Calculated properties

Within PBEsol, NiRu (space group P4/mmm) is found to have an average DOS within approximately ±0.2 eV of the Fermi level of 1.373 states/eV per atom and a mean carrier speed at the Fermi energy of 3.689 10⁵ m/s.

Within r2SCAN, Co₃Al₄ (space group Cm) is found to have an average DOS within approximately ±0.2 eV of the Fermi level of 0.576 states/eV per atom.